Computed values

| formula | space group | case | theory | remark | calculated band gap at the surface [eV] |
|---|---|---|---|---|---|
| AgHgAsS3 | Cc | (010) surface, ending in S over Hg | r2SCAN | - | 1.25 |
| NH4K5Zn4Sn5S17 | I-4m2 | (100) surface, ending in S over 2 K, Sn and ZnS5 | r2SCAN+rVV10 | - | 1.88 |
| WSb2O6 | P-1 | (100) surface, ending in Sb over O and O | r2SCAN | - | 1.82 |
| MoSeS | P-3m1 | (0001) surface, ending in Se over Mo | r2SCAN+rVV10 | - | 0.83 |
| Ba3SnP3 | P21/c, monoclinic | (010) facet, top layer Sn, then P | r2SCAN+rVV10 | - | 0.00 |
| YSc3O6 | Ia-3, cubic | (201) facet, top layer O (out of 4 O), then Sc, ScO, O, 3 O (out of 4 O) and Y2Sc2 | r2SCAN | - | 3.52 |
| Hf2Pd2InBi | I-42d | (001) surface, ending in half a plane of Pd over Hf2InBi | r2SCAN | - | 0.00 |
| ZnBeSe2 | Pmc21, orthorhombic | (010) facet, top layer ZnSe, then Be | r2SCAN | - | 2.98 |
| BaNiF4 | Cmc21, orthorhombic | (110) facet, top layer F, then Ni | r2SCAN+U | - | 3.99 |
| Cu2HgSiS4 | Pmn21, orthorhombic | (120) facet, top layer Si, then CuS | r2SCAN | - | 0.50 |
| Ca2TiO4 | I4/mmm, tetragonal | (001) facet, top layer O, then Ca | r2SCAN | - | 2.35 |
| BeAlSiO4(OH) | P21/c, monoclinic | (010) facet, top layer BeOH, then O | r2SCAN | - | 6.35 |
| C2H4O6P2Sn2 | P21/c | (010) surface, ending in O over O and Sn | r2SCAN+rVV10 | - | 3.76 |
| Y3VO5(OH)3 | P21/m, monoclinic | (12-1) facet, top layer H (out of O3H2), then OH, O3H (out of O3H2) and VO | r2SCAN+U | - | 1.57 |
| C4H8Cl2NpO3 | C2/c, monoclinic | (11-1) facet, top layer Cl (out of HCl), then H, H (out of HCl) and H | r2SCAN+rVV10 | - | 0.81 |
| MgGa2TeO6 | C2/c | (110) surface, ending in O over Ga and O | r2SCAN | - | 3.45 |
| Hf3O3N2 | Cmcm, orthorhombic | (110) facet, top layer 2 N, then O | r2SCAN | - | 3.44 |
| LiCoF4 | P21/c, monoclinic | (11-1) facet, top layer F, then LiCoF2 | r2SCAN+U | - | 1.59 |
| C7H3NO4Pb | P21/c, monoclinic | (011) facet, top layer H (out of C2O2H3), then H (out of ONH), C, half a plane of C, PbO, ON (out of ONH), Pb, C2O2H2 (out of C2O2H3) and OH | r2SCAN+rVV10 | - | 2.80 |
| tetragonal CdP2 | - | (101) facet, top layer Cd (out of CdP), then P (out of CdP) and P | r2SCAN | - | 0.87 |
| K3NdV2O8 | P21/m, monoclinic | (10-1) facet, top layer KO3, then KV | r2SCAN | 4f levels left out | 3.87 |
| Mg5Se4S | Immm, orthorhombic | (105) facet, top layer Mg5Se4S, then Mg5Se4S | r2SCAN | - | 2.38 |
| FePSe | P21/c, monoclinic | (100) facet, top layer Se, then Fe | r2SCAN | - | 0.00 |
| TeSe2 | C2/m, monoclinic | (001) facet, top layer half a plane of Te, then Se | r2SCAN+rVV10 | - | 0.82 |
| alpha-AgGaO2 | - | (11-20) facet, top layer AgGaO2, then AgGaO2 | r2SCAN | - | 1.10 |
| C10H12Br10S8 | P-1, triclinic | (010) facet, top layer 2 H, then S | r2SCAN+rVV10 | - | 1.33 |
| BiS2 | P21, monoclinic | (101) facet, top layer S, then Bi | r2SCAN+rVV10 | - | 1.15 |
| AgAlSeS | Cc | (010) surface, ending in S over Al | r2SCAN | - | 2.12 |
| NiMnF6 | R-3, rhombohedral | (0001) facet, top layer half a plane of Ni, then 3 F | r2SCAN+U | - | 2.07 |
| Sr2CuFeO3S | P4/nmm, tetragonal | (101) facet, top layer O, then Fe | r2SCAN | - | 0.38 |
| MgSe2 | Pnnm, orthorhombic | (101) facet, top layer Se, then Mg | r2SCAN | - | 1.49 |
| Ba3GaSb3 | Pnma | (110) surface, ending in Ba over Sb, Ba (out of BaSb), Sb (out of BaSb), Ga, Ba, Sb, Ba, Sb, Ba, Sb and Ga | r2SCAN+rVV10 | - | 0.57 |